DFT results

| Compound | Symmetry | System | Method | Result | measured |
|---|---|---|---|---|---|
| zirconium monogermanide | F-43m, no. 216 | - | HSE12s | calculated band gap E<sub>g</sub> 0.5 eV | ZrGe (Pnma): band gap 0 eV (metallic, no gap) |
| Ir<sub>2</sub>Rh<sub>4</sub>Al<sub>3</sub>Ga<sub>3</sub> | Pmmm, no. 47 | +2.4% strain applied along the [100] axis | DFT (r2SCAN) | mean atomic volume 14 Å^3/atom | - |